{"compound": "4H-silicon carbide", "system": "chromium-for-silicon substitution, 4H polytype, charge -2, spin 2, on the quasi-cubic site of Si, about C3v symmetry, nucleus: Si with 4 C at 1.81 to 1.90 Å, 3.08 Å from the atom with the most spin, mean of 6 alike", "method": "HSE06", "integrated spin magnetization in the atom's Voronoi volume [electrons]": 0.035, "spin-up minus spin-down s occupation in the atom's PAW sphere [electrons]": 0.004, "p contribution to the site's PAW-sphere spin magnetisation [electrons]": 0.005, "d-projected spin magnetization within the atom's PAW sphere [electrons]": 0.006}
{"compound": "diamond cubic silicon", "space_group": "Fd-3m", "system": "substitutional sulfur neighboring an oxygen interstitial, charge +1, spin 1/2, about C1 symmetry, nucleus: Si with 4 Si at 2.35 to 2.36 Å, 5.75 Å from the atom with the most spin", "method": "PBEsol on HSE06 geometries", "integrated spin magnetization in the atom's Voronoi volume [electrons]": 0.016}
{"compound": "baddeleyite-type hafnium oxide", "system": "lithium interstitial, charge 0, spin 1/2, about C1 symmetry, nucleus: Hf with 7 O at 2.03 to 2.25 Å, 3.65 Å from the atom with the most spin", "method": "DD-PBE0 on HSE06 geometries", "remark": "this charge is never the stable one", "integrated spin magnetization in the atom's Voronoi volume [electrons]": 0.008}